First-principles data

Calculations on the reaction Br* + H* → HBr(g) (recombinative desorption) at an adatom and the nearest rest atom (Si-Br and Ge-H) on otherwise clean Si(111)-2×2 with adatoms (1.54 nm² cell) with transition-state theory on r2SCAN+rVV10 (remark: this method missed its lab check on barriers; the products lie above the transition state; the saddle may be that of another motion) yield a decadic logarithm of the kinetic constant for passing over the barrier, k in s⁻¹, at 400 °C of -0.4, a decadic logarithm of the kinetic constant for passing over the barrier, k in s⁻¹, at 600 °C of 2.8, a decadic logarithm of the kinetic constant for passing over the barrier, k in s⁻¹, at 800 °C of 4.8 and a decadic logarithm of the kinetic constant for passing over the barrier, k in s⁻¹, at 1000 °C of 6.1. With transition-state theory on r2SCAN+rVV10, we obtain for the reaction SiH3CH3(g) → SiH2CH3* + H* (dissociative adsorption) at the two atoms of one dimer (bare Si and bare Si) on clean silicon (001) 2×1 surface with one gallium atom just beneath the site (2.36 nm² cell) (remark: this method missed its lab check on barriers) a log10 of the surface reaction rate constant in s⁻¹, starting from the adsorbed state, at 800 °C of 10.6 and a log10 of the surface reaction rate constant in s⁻¹, starting from the adsorbed state, at 1000 °C of 10.9. With transition-state theory on HSE06-D3(BJ)//r2SCAN+rVV10 with a CCSD(T) cluster correction, we obtain for the etch step (*Si)3Si(CH3) + HF(g) + H2O(g) → (*Si)2SiF(CH3) + *SiH + H2O(g) (HF breaking the Si-Si back bond, with H2O as the proton's relay) on CH₃-passivated Si(111) with one CH₃ per outermost Si atom (1.15 nm² cell) (remark: r2SCAN+rVV10 missed its lab check on barriers) a log10 k (k in s⁻¹, reaction from the adsorbed state, 25 °C) of -48.7, a log10 k (k in s⁻¹, reaction from the adsorbed state, 250 °C) of -23.8 and a log10 k (k in s⁻¹, reaction from the adsorbed state, 600 °C) of -10.6. Calculations on the reaction Zr-O-H* + Hf(NMe2)4 → Zr-O-Hf(NMe2)3* + HNMe2 (next cycle's ligand exchange; following O-H* + ZrCl4 → O-ZrCl3* + HCl and then O-ZrCl3* + H2O → O-ZrCl2(OH)* + HCl and then O-ZrCl2(OH)* + H2O → O-ZrCl(OH)2* + HCl and then O-ZrCl(OH)2* + H2O → O-Zr(OH)3* + HCl; the grafted Zr is bonded to one O and one OH of the surface) on α-cristobalite SiO₂(101) with single silanols (one OH per surface Si) at 4.9 per nm² (1.63 nm² cell) with transition-state theory on rev-vdW-DF2//r2SCAN+rVV10 (remark: r2SCAN+rVV10 missed its lab check on barriers; a lower path may exist; the products lie above the transition state) yield a log10 of the surface reaction rate constant in s⁻¹, starting from the adsorbed state, at 100 °C of 11.9, a log10 of the surface reaction rate constant in s⁻¹, starting from the adsorbed state, at 200 °C of 12.0, a log10 of the surface reaction rate constant in s⁻¹, starting from the adsorbed state, at 300 °C of 12.1 and a log10 of the surface reaction rate constant in s⁻¹, starting from the adsorbed state, at 400 °C of 12.2. Calculations on the reaction N-H* + Hf(OMe)4 → N-Hf(OMe)3* + MeOH (first ligand exchange) on β-Si₃N₄(0001), surface coverage 6.0 NH₂ nm⁻² and 6.0 NH nm⁻² (1.50 nm² cell) with transition-state theory on r2SCAN+rVV10 (remark: this method missed its lab check on barriers; the products lie above the transition state) yield a log10 of the surface reaction rate constant in s⁻¹, starting from the adsorbed state, at 100 °C of 3.7, a log10 of the surface reaction rate constant in s⁻¹, starting from the adsorbed state, at 200 °C of 5.6, a log10 of the surface reaction rate constant in s⁻¹, starting from the adsorbed state, at 300 °C of 6.9 and a log10 of the surface reaction rate constant in s⁻¹, starting from the adsorbed state, at 400 °C of 7.8. Calculations on the etch step *Ti + *OH + HF(g) + H2O(g) → *Ti-F + H2O(g) + H2O(g) (HF turning OH into H2O, with H2O as the proton's relay) on anatase TiO₂(001) with 4.7 terminal OH groups per nm², hydroxylated (1.28 nm² cell) with transition-state theory on rev-vdW-DF2//r2SCAN+rVV10 (remark: not checked against measurements; the products lie above the transition state) yield a log10 of the surface reaction rate constant in s⁻¹ at 25 °C, from the adsorbed state of 2.1, a log10 of the surface reaction rate constant in s⁻¹ at 250 °C, from the adsorbed state of 6.5 and a log10 of the surface reaction rate constant in s⁻¹ at 600 °C, from the adsorbed state of 8.8. With transition-state theory on rev-vdW-DF2//r2SCAN+rVV10, we obtain for the reaction NH2* → NH* + H* (decomposition of an adsorbed fragment; the group's H moves to a surface Si atom that is two bonds from its site) at two neighbouring top atoms (Si-NH2 and bare Si) on otherwise H-covered 4H-SiC(0001) (0.98 nm² cell) (remark: r2SCAN+rVV10 missed its lab check on barriers) a decadic logarithm of the kinetic constant for passing over the barrier, k in s⁻¹, at 1100 °C of 7.1, a decadic logarithm of the kinetic constant for passing over the barrier, k in s⁻¹, at 1350 °C of 8.0 and a decadic logarithm of the kinetic constant for passing over the barrier, k in s⁻¹, at 1600 °C of 8.6. Calculations on the reaction H* + H* → H2(g) (recombinative desorption) at neighbouring atoms of two dimers in one row (Ge-H and Ge-H) on H-covered Ge(001)-(2×1) with one Sb atom as the other half of the first atom's dimer (no H on Sb, 2.56 nm² cell) with transition-state theory on HSE06-D3(BJ)//r2SCAN+rVV10 (remark: r2SCAN+rVV10 missed its lab check on barriers) yield a decadic logarithm of the kinetic constant for passing over the barrier, k in s⁻¹, at 300 °C of -1.5, a decadic logarithm of the kinetic constant for passing over the barrier, k in s⁻¹, at 400 °C of 0.7 and a decadic logarithm of the kinetic constant for passing over the barrier, k in s⁻¹, at 500 °C of 2.3.